When Cu3InO6 (Cmmm) is calculated with r2SCAN meta-GGA, the C11 is 341 GPa, the C12 is 140 GPa, the C13 is 117 GPa, the C22 is 364 GPa, the C23 is 125 GPa and the C33 is 264 GPa.
We ran r²SCAN+rVV10 on IST (No. 71) and found that its C44 is 21.3 GPa, its C55 is 34.0 GPa and its C66 is 21.2 GPa.
We ran r2SCAN meta-GGA on Sc4As2TeSe (No. 10) and found that its C11 is 153 GPa, its C12 is 42.6 GPa, its C13 is 53.6 GPa, its C22 is 153 GPa, its C23 is 52.4 GPa and its C33 is 137 GPa.
When CaCoNiGe2 (No. 119) is calculated with r2SCAN meta-GGA, the C11 is 183 GPa, the C12 is 34.8 GPa, the C13 is 65.7 GPa, the C33 is 153 GPa, the C44 is 61.8 GPa and the C66 is 51.5 GPa.
We ran r2SCAN meta-GGA on Mg3Mn4S8 (No. 12) and found that its C46 is 0.2 GPa.
When Y3Mg3PtCuGa (P-6) is calculated with r2SCAN meta-GGA, the C11 is 95.7 GPa, the C12 is 45.2 GPa, the C13 is 64.5 GPa, the C33 is 94.7 GPa and the C44 is 48.5 GPa.
We ran r2SCAN meta-GGA on Mg2TiSn (No. 123) and found that its C11 is 120 GPa, its C12 is 52.7 GPa, its C13 is 33.4 GPa, its C33 is 127 GPa, its C44 is 58.0 GPa and its C66 is 69.5 GPa.
When AgNiSbS3 (No. 19) is calculated with r2SCAN meta-GGA, the C44 is 8.9 GPa, the C55 is 8.8 GPa and the C66 is 12.4 GPa.
We ran r²SCAN+rVV10 on C4H8Cl2O2Sn (No. 14) and found that its C11 is 17.7 GPa, its C12 is 1.3 GPa, its C13 is 10.1 GPa, its C22 is 38.4 GPa, its C23 is 9.2 GPa and its C33 is 21.1 GPa.
We ran r2SCAN meta-GGA on Ca2PtRuO6 (No. 12) and found that its C44 is 71.1 GPa, its C55 is 91.3 GPa, its C66 is 36.1 GPa, its C15 is 17.4 GPa, its C25 is -35.5 GPa and its C35 is -26.4 GPa.
When Sc2ZrRu3Si3 (No. 38) is calculated with r2SCAN meta-GGA, the C44 is 110 GPa, the C55 is 133 GPa and the C66 is 132 GPa.
We ran r²SCAN+U on MgMnB2O5 (No. 2) and found that its C24 is 5.5 GPa, its C25 is 10.0 GPa, its C26 is -43.8 GPa, its C34 is 21.6 GPa, its C35 is 23.7 GPa and its C36 is 3.5 GPa.
When MnCr3(PO4)6 (P1) is calculated with r²SCAN+U, the C44 is 50.0 GPa, the C55 is 48.3 GPa, the C66 is 64.9 GPa, the C14 is -1.9 GPa, the C15 is 4.2 GPa and the C16 is -1.3 GPa.
We ran r2SCAN meta-GGA on BaFeN2 (No. 15) and found that its C11 is 122 GPa, its C12 is 53.0 GPa, its C13 is 43.6 GPa, its C22 is 101 GPa, its C23 is 32.6 GPa and its C33 is 143 GPa.
We ran r2SCAN meta-GGA on WC-type chromium monocarbide (No. 187) and found that its C11 is 616 GPa, its C12 is 189 GPa, its C13 is 208 GPa, its C33 is 849 GPa and its C44 is 297 GPa.
We ran r2SCAN meta-GGA on Ca5As4P4 (C2/m) and found that its C44 is 39.6 GPa, its C55 is 42.3 GPa, its C66 is 37.6 GPa, its C15 is -6.9 GPa, its C25 is 10.5 GPa and its C35 is 0.4 GPa.